Computed values

orthorhombic AlAuSTe (space group No. 24) by WC (remark: doubtful: it includes the strain energy of another functional's geometry) → ΔHf -0.35 eV atom⁻¹
NbNi2Al3 (space group P4/mmm) by r²SCAN → ΔHf -0.60 eV atom⁻¹
tetragonal MgPd2Y3 (space group No. 123) by optB86b-vdW → mean density of states in a window of roughly ±0.2 eV centred on EF 0.726 states/eV per atom
tetragonal Al6CrTi (space group No. 123) by LDA (remark: doubtful) → cell volume per atom 14.3 A^3/atom
CO2 (space group P42/mnm) by PBEsol+D3(BJ) (remark: doubtful) → directionally averaged hole effective mass (harmonic mean) 3.114 m0
brookite titanium dioxide by TASK → directionally averaged hole effective mass (harmonic mean) 1.502 m0, median optical excitation energy 6.415 eV [experiment: TiO2 (anatase, I41/amd): hole mass 0.8 m_e]
TaV3Pd4 (space group Fmm2) by SG4 → mean density of states in a window of roughly ±0.4 eV centred on EF 0.927 states/eV per atom
tetragonal SnLi2MgS4 (space group No. 121) by PET-OMAD-S (machine-learned potential) (remark: without LO-TO splitting) → highest Γ-point phonon frequency 374 cm-1
tetragonal CrSrO2 (space group No. 123), biaxially strained by +1% in the (100) plane by r²SCAN → maximum atom-resolved spin moment 3.376 μB, elastic strain energy 1.871 meV per atom, ⟨σ∥⟩ (tension positive) 2.430 GPa
orthorhombic Li3ClI2 (space group No. 44) by HSE06 → calculated bandgap 5.16 eV
monoclinic SnCu2Te3 (space group No. 8), Imm2 atomic arrangement by WC → calculated bandgap 0.00 eV
tetragonal CuAgTa (space group No. 129), -1% axial strain in the [100] direction by optB88-vdW → mean density of states in a window of roughly ±0.2 eV centred on EF 0.390 states/eV per atom, elastic strain energy 0.783 meV per atom, uniaxial stress (+ tensile, − compressive) -1.896 GPa
orthorhombic Ag2GeSSe2 (space group No. 36), biaxially strained by +1.2% in the (001) plane by PET-OMAD-S (machine-learned potential) → cell volume per atom 23.9 A^3/atom
triclinic SiO2 (silica) (space group No. 1), uniaxially strained by +2% along [100], zero transverse strain by PBEsol (remark: doubtful: it relaxed to a cell whose proportions differ from the given one's by over 8%) → directionally averaged hole effective mass (harmonic mean) 4.569 m0, elastic strain energy 2.537 meV per atom, uniaxial stress (+ tensile, − compressive) 2.481 GPa
orthorhombic Cu2PtCo3 (space group No. 38) by MACE-MPA-0 (machine-learned potential) → minimum optical phonon frequency ω_min at the Γ point (imaginary modes negative) 105.1 cm-1
trigonal Sn3V2S3Se7 (space group No. 156), using the V2Pt3S3Se7 cell parameters by vdW-DF-C09 → net magnetic moment μ 0.16 μB per atom